compound	space group	system	theory	remark	result
2H-YCuO2	P63/mmc	Hg substituting for Cu, 1 in 8	r²SCAN+rVV10	-	net spin moment of the cell 1 μB; largest spin moment on one atom 0.197 μB
BaScAsO₅	C2/c, monoclinic	neutral missing Sc atom (v_{Sc}), 32-atom host supercell	hybrid DFT (HSE06)	-	calculated widest gap near the Fermi level 2.407 eV; calculated gap between filled and empty levels 0.546 eV; net spin moment of the cell 3 μB; largest spin moment on one atom 0.825 μB
NaBeP	P6₃/mmc, hexagonal	neutral P antisite on the Be site (P_{Be}), 54-atom supercell, referenced to the pure elements	DFT (r2SCAN)	doubtful	formation energy 2.27 eV
ordered CdS₀.₂Se₀.₂Te₀.₆	Cm, monoclinic	(010) surface, slab thickness = 6.7 Å	HISS	doubtful: it includes the strain energy of another functional's geometry	surface energy 0.32 J/m2
Rh₈PbGe₅Si₂	Pm, monoclinic	well-separated dopants	DFT (r2SCAN)	-	shortest distance between the two Pb atoms 5.657 Å
MnFe₈Pd₃	Pmmm, orthorhombic	-	hybrid DFT (HSE06)	-	calculated band gap 0.00 eV
InGa₂Se₃	C2/m, monoclinic	-	rev-vdW-DF2	-	formation energy -0.50 eV/atom
IrSn	P3̄m1, trigonal	Sn-site Hf (Hf_{Sn}), substitution level 1/18	BEEF-vdW	-	density of states within about 0.4 eV of the Fermi level 0.426 states/eV per atom